## Au$_{2}$AgIn$_{2}$ (Pmmn, #59), neutral native In interstitial (In$_\text{i}$), 30-atom cell
HISS results
D(E) averaged from about 0.4 eV below to about 0.4 eV above E$_{F}$: 0.272 states/eV per atom

## Nb3WC4 (Fmm2)
HSE12 results
calculated band gap: 0.00 eV

## Sr$_{2}$Ca$_{2}$SbBiO (I4mm, #107)
PBEsol results
calculated widest band gap in the vicinity of the Fermi level: 0.707 eV
calculated gap between the highest occupied and lowest unoccupied levels: 0.707 eV

## Sn$_{3}$Ge$_{2}$SiC$_{2}$ (Pm, #6)
PET-OMat-S (machine-learned potential) results
V/N: 22.2 Å³/atom

## NaH (Fm-3m)
LDA results
calculated band gap: 3.55 eV

## PdAg2 (Pnma), (100) surface, 11.5 Å film
r2SCAN+SOC results
D(E) averaged from about 0.2 eV below to about 0.2 eV above E$_{F}$: 0.282 states/eV per atom

## L12 VRh$_{3}$
r2SCAN results
lattice parameter a: 3.779 Å
experiment: a = 3.784 Å (γ′, Cu3Au type)

## TiSnSe$_{4}$ (C2/m, #12)
HSE06+D3(BJ) results
D(E) averaged from about 0.4 eV below to about 0.4 eV above E$_{F}$: 0.237 states/eV per atom

## Sn$_{2}$Ge$_{3}$SSe$_{4}$ (Cm, #8)
PBEsol results
density: 5.775 g cm⁻³
mean bond length at the Se site for 3-fold coordination: 2.741 Å

## ZrPtSe2Te2 (Cm), sheet, 1 layer
HSE06+D3(BJ) results
calculated smallest valence-to-conduction band gap at the same k-point: 1.176 eV

## Al₄Fe₈U (C2/m), neutral Al_Fe (site 1 of 2), simulation box of 26 atoms
LDA+SOC results
remark: doubtful
D(E) averaged from about 0.4 eV below to about 0.4 eV above E$_{F}$: 1.222 states/eV per atom
net μ$_{spin}$ per cell: 17.02 μB
maximum atom-resolved spin moment: 1.656 μB
maximum magnitude of the site-projected orbital moment: 0.550 μB

## RuCo$_{4}$Cu$_{3}$ (Pmmm, #47)
PBEsol+DMFT results
max. long-lived d moment (PM state): 0.990 μB
max. instantaneous d moment: 1.661 μB
effective mass enhancement: 2.531

## Ba$_{2}$PtAuAl$_{4}$, (010) slab, about 8 Å thick (on the ordered crystal's own axes)
HISS+SOC results
remark: doubtful: this k-mesh is coarse for a metal
electron work function: 3.81 eV

## La2PdIn2 (C2/m), (110) surface, 11.2 Å film
r2SCAN+SOC results
remark: doubtful: it includes the strain energy of another functional's geometry
surface energy: 0.93 J/m2

## ScAu$_{8}$Ga$_{2}$ (P-1, #2)
PBEsol results
Debye characteristic temperature from elastic data: 167.9 K

## HfZrSe2Te2 (P3m1), In substituting for Zr (site 1 of 2), 1 in 6
r2SCAN+D3(BJ) results
substitution energy: 3.16 eV